Simulation summary

Task: estimate the r2SCAN meta-GGA result for cadmium monosulfide [#186] (B4 structure, tensile axis ∥ [2-1-10], uniaxial stress state).
Answer: lateral strain ε_lat parallel to [0001] at 15% axial extension -4.6 %, lateral strain ε_lat parallel to [0001] at 15.6% axial extension -4.8 %, lateral strain ε_lat parallel to [0001] at 16.2% axial extension -5.0 %, lateral strain ε_lat parallel to [0001] at 17.5% axial extension -5.5 %, lateral strain ε_lat parallel to [0001] at 19.1% axial extension -6.1 % and lateral strain ε_lat parallel to [0001] at 19.5% axial extension -6.3 %

Task: estimate the HSE06 hybrid DFT result for Sc_{Li} in ferroelectric lithium metaniobate [#161] (remark: less sure for a partly filled d or f shell; the host's gap is unsure).
Answer: E(2+/+) - E_VBM 4.52 eV and E_CBM - E(2+/+) 0.61 eV